Simulation summary

Formula & Space group & Functional & Result \\
\hline
ThSc2 & R-3m & r2SCAN & optical absorption per unit volume of a small spherical particle in water between 400 and 700 nm 12 μm²/μm³; optical absorption per unit volume of a small spherical particle in water between 700 and 1350 nm 4.0 μm²/μm³ \\
monoclinic ordered Ta$_{1.5}$Nb$_{1.5}$Pd & #12 & r2SCAN & free-carrier plasma energy without interband screening 4.29 eV; lowest principal unscreened plasma frequency 4.02 eV; lowest plasmon energy ħω_pl 20.57 eV; Q$_{LSP}$ (−ε′/ε″) at 633 nm 0.29; total solar absorptance of an opaque surface 34 %; visible light transmittance of a 10 nm film 16 % \\
monoclinic C$_{13}$H$_{15}$ClN$_{2}$O & #4 & r2SCAN+rVV10 & average net Bader charge per C atom 0.20 e; average net Bader charge per H atom 0.10 e; average net Bader charge per O atom -1.22 e; average net Bader charge per N atom -1.31 e; average net Bader charge per Cl atom -0.26 e \\
cubic Ca1 Fe4 Sb12 & #204 & r2SCAN & Ca 3d projected DOS at the Fermi level (states/eV per Ca atom) 0.17; Fe 3d projected DOS at the Fermi level (states/eV per Fe atom) 0.57; Sb 5s projected DOS at the Fermi level (states/eV per Sb atom) 0.016; Sb 5p projected DOS at the Fermi level (states/eV per Sb atom) 0.12 \\
hexagonal B1 Nd1 Ni4 & #191 & r2SCAN & ρλ product along the least favorable axis 29.4 ×10⁻¹⁶ Ω m² \\
trigonal O8 Rb3 Tl1 V2 & #164 & r2SCAN & V$_{zz}$ at the Tl nucleus -1.47 ×10²¹ V/m²; EFG asymmetry (Tl) 0.00; V$_{zz}$ at the V nucleus -2.51 ×10²¹ V/m²; EFG asymmetry (V) 0.00; size of the V NMR quadrupolar coupling C$_{Q}$ 3.16 MHz; maximum vanadium nuclear quadrupole resonance (NQR) frequency 0.676 MHz \\
rhombohedral Na1 Ni1 O9 P3 & #146 & r2SCAN+U shifted to the HSE06 gap & n$_{o}$(589 nm) 1.56; c-axis refractive index at 589 nm 1.53 \\
orthorhombic Hf1 Sb4 Sc3 & #65 & r2SCAN+rVV10 & ⟨V$_{Bader}$⟩(Sc) 12.1 Å³; ⟨V$_{Bader}$⟩(Hf) 16.1 Å³; ⟨V$_{Bader}$⟩(Sb) 36.4 Å³ \\